Calculated properties

Within r2SCAN meta-GGA, a boron–carbon defect pair (B_Si–C_O) in alpha-quartz SiO2 in #154 (charge 0, C1 symmetry, local vibrational mode: the highest of 3, mainly a stretch of O-B) is found to have a mode kinetic energy fraction on the defect B of 0.52, a mode kinetic energy fraction on O at 1.35 Å from the defect's B of 0.34, a mode kinetic energy fraction on the defect C of 0.03 and an inclination to the c axis of the motion of the boron atom in the defect of 75 °.
Within r2SCAN meta-GGA, Mg on Si's site next to N on C's site in 4H-SiC in P63mc (4H polytype, charge -1, Cs symmetry, local vibrational mode: the 2nd highest of 2, in a phonon gap) is found to have a mode kinetic energy fraction on the defect N of 0.47, a modal KE fraction (nearby C, higher value of 2) of 0.08, a fractional contribution of a nearby carbon atom to the kinetic energy of the mode (lesser of 2 such contributions) of 0.07, a maximum kinetic energy distribution (KED) fraction among the 3 silicon atoms 1.82 Å from the defect's nitrogen of 0.06, a squared amplitude of the normalized mass-weighted eigenvector on a Si atom 1.82 Å from the defect N, 2nd largest of 3 such values of 0.04 and a kinetic energy fraction of the mode localised on the 3rd largest contributor of the 3 Si neighbours at 1.82 Å from the defect N of 0.03.
Within r2SCAN meta-GGA, an oxygen substitutional in diamond cubic Si (charge +1, C2v symmetry, local vibrational mode: the 2nd highest of 2) is found to have a greater of the fractional contributions to the mode kinetic energy from the 2 Si neighbours 1.71 Å away from the O of the defect of 0.37, a lesser of the fractional contributions to the mode kinetic energy from the 2 Si neighbours 1.71 Å away from the O of the defect of 0.37 and a mode kinetic energy fraction on the defect O of 0.14.